According to r²SCAN+rVV10//rev-vdW-DF2, *CH₃C(C)CH → *CH₃CC + *CH on the Al-terminated (100) facet of RuAl (remark: not checked against measurements) has a ΔE_r (each adsorbed species calculated separately) of 0.99 eV.